First-principles data

formula  system  theory  remark  result
Sb-doped Zn2SnO4 (P4122), 25% Sb_Sn, 3.1×10²¹ cm⁻³  neutral dopants on a regular lattice, r2SCAN cell of the dopant-free crystal, SOC off  r2SCAN  the same calculation in HSE06 missed its lab check  rise of the absorption edge (undoped host with as many electrons in rigid bands) 1.912 eV; optical effective mass (undoped host with as many electrons in rigid bands) 0.591 m_e; unscreened plasma energy (undoped host with as many electrons in rigid bands) 2.68 eV
ZnO (zinc monoxide)  Ag–vacancy defect pair (AgZn–VZn), total magnetization (μB): 1 for q = 0, 0 for q = -1  HSE06  a lower electronic state was found; the carrier changes its orbital on the way; such barriers missed their lab check, and real ones can be far lower  classical capture barrier from the configuration-coordinate curves (electron capture at charge 0) 0.25 eV; Marcus capture barrier (electron capture at charge 0) 0.37 eV; Marcus capture barrier (hole capture at charge -1) 0.00 eV